DFT results

HSE06 on r2SCAN geometries predicts that an H atom (neighbours In at 1.96 Å (which has 5 O), In at 1.96 Å (5 O); nearest O at 2.60 and 2.63 Å) at an O vacancy holding two H (charge 0; as two H on metals; the missing O was bonded to 3 In and 1 Zn; nearest metals In at 2.0 Å, In at 2.1 Å, Zn at 2.5 Å, In at 2.6 Å and Zn at 3.2 Å) in amorphous In-Ga-Zn oxide (In:Ga:Zn = 2:1:3) (remark: such values missed their lab check, which had only other elements; a learned potential made the glass) has a quadrupole coupling C_Q of ²H of 0.058 MHz and a field-gradient asymmetry η of 0.04.
LAK on r2SCAN geometries gives an H atom (neighbours Zn at 1.68 Å (which has 3 O), In at 1.91 Å (5 O); nearest O at 2.59 and 2.82 Å) at an O vacancy holding one H (charge -1; as H on metal; the missing O was bonded to 2 In and 2 Zn; nearest metals Zn at 1.9 Å, In at 2.1 Å, Zn at 2.7 Å, In at 3.0 Å and Ga at 3.2 Å) in amorphous In-Ga-Zn-O (In:Ga:Zn = 1:1:2) (remark: such values missed their lab check, which had only other elements; a learned potential made the glass; metals trap two of the electrons, and in HSE06 such forms are almost never as stable as charge +1) a quadrupole coupling C_Q of ²H of 0.059 MHz and a field-gradient asymmetry η of 0.41.